{"formula": "cubic Sc2O3", "sg": "Ia-3", "case": "interstitial Cu", "xc": "HSE06", "remark": "a lower state may be missing; less sure for a partly filled d or f shell; the host's gap may be too narrow; this method missed its lab check", "(3+/2+) charge transition level above the VBM [eV]": 0.54, "(3+/2+) charge transition level below the CBM [eV]": 5.17, "(2+/+) charge transition level above the VBM [eV]": 1.90, "(2+/+) charge transition level below the CBM [eV]": 3.82}
{"formula": "one Ga interstitial in FSG (SiOF) with 7% F", "case": "mean over cells' lowest sites", "xc": "r2SCAN+rVV10 on r2SCAN geometries", "remark": "not checked against measurements; the glass is a bond-switching model", "(+/0) charge transition level above the VBM [eV]": 4.86}
{"formula": "F adatom defect on a suspended 1T-ZrS2 monolayer", "xc": "dielectric-dependent range-separated hybrid r2SCAN", "remark": "a shallow level, mostly set by the cell's size; depends on the cell's size; one charge is never the lowest in HSE06 (negative U); such values missed their lab check", "(0/−) charge transition level above the VBM [eV]": 0.63, "(0/−) charge transition level below the CBM [eV]": 2.23, "ε(0/-1) vs. vacuum [eV]": -6.88}
{"formula": "4H-silicon carbide", "sg": "P63mc", "case": "F dopant on a C site, in its lowest form at each charge", "xc": "r2SCAN", "remark": "its two charges lie on unlike sites or axes; not checked against measurements", "(3+/+) charge transition level above the VBM [eV]": 0.66, "pressure coefficient of the (+3/+1) transition level relative to the valence band maximum [meV/GPa]": -1, "∂(E_CBM − ε(+3/+1))/∂P [meV/GPa]": 3}
{"formula": "Au_Mo point defect in suspended monolayer 2H-MoSe2", "xc": "HSE06", "remark": "such values missed their lab check", "(2+/+) charge transition level above the VBM [eV]": -0.46, "(2+/+) charge transition level below the CBM [eV]": 2.44, "ε(+2/+1) vs. vacuum [eV]": -6.18, "(+/0) charge transition level above the VBM [eV]": 0.47, "(+/0) charge transition level below the CBM [eV]": 1.51, "ε(+1/0) vs. vacuum [eV]": -5.25}
{"formula": "alpha-quartz silica", "case": "N interstitial", "xc": "HSE06", "remark": "a lower state may be missing; the host's gap may be too narrow; this method missed its lab check", "(−/3−) charge transition level above the VBM [eV]": 6.28, "(−/3−) charge transition level below the CBM [eV]": 1.54}
{"formula": "corundum-type gallium oxide", "case": "S dopant on an O site", "xc": "G0W0@r2SCAN + r2SCAN relaxation energies", "remark": "an unsure finite-size correction; the host's gap may be too narrow; not converged with the cell's size; not checked against measurements", "(6+/5+) charge transition level above the VBM [eV]": 1.44}
{"formula": "cuprite (cuprous oxide)", "case": "B dopant on a Cu site", "xc": "HSE06", "remark": "spin-orbit coupling matters here, and is left out", "(+/0) charge transition level above the VBM [eV]": 0.49, "(+/0) charge transition level below the CBM [eV]": 1.54}
{"formula": "diamond cubic silicon", "case": "complex of the H interstitial and an Au substitutional, net spin 1 μB at charge +1 and 2 μB at charge 0", "xc": "HISS", "remark": "the spin is unsure; this method missed its lab check", "(+/0) charge transition level above the VBM [eV]": 0.30, "(+/0) charge transition level below the CBM [eV]": 1.12}
{"formula": "Se-substitutional Cl in freestanding ML 1T-PtSe2", "xc": "dielectric-dependent range-separated hybrid r2SCAN", "remark": "such values missed their lab check", "(+/0) charge transition level above the VBM [eV]": 1.19, "(+/0) charge transition level below the CBM [eV]": 1.29, "ε(+1/0) vs. vacuum [eV]": -5.25, "(0/−) charge transition level above the VBM [eV]": 2.12, "(0/−) charge transition level below the CBM [eV]": 0.35, "ε(0/-1) vs. vacuum [eV]": -4.32}
{"formula": "substitutional Zr at the Cl site in a freestanding β-ZrNCl monolayer", "xc": "r2SCAN+rVV10+SOC", "remark": "a shallow level, mostly set by the cell's size; depends on the cell's size; such values missed their lab check", "(+/0) charge transition level above the VBM [eV]": 1.85, "(+/0) charge transition level below the CBM [eV]": 0.34, "ε(+1/0) vs. vacuum [eV]": -5.10}
{"formula": "2H-aluminum nitride", "case": "Sn dopant on an Al site, in its lowest form at each charge", "xc": "HSE06", "remark": "not checked against measurements", "(+/−) charge transition level above the VBM [eV]": 4.52, "pressure coefficient of the (+1/-1) transition level relative to the valence band maximum [meV/GPa]": 21, "∂(E_CBM − ε(+1/-1))/∂P [meV/GPa]": 23}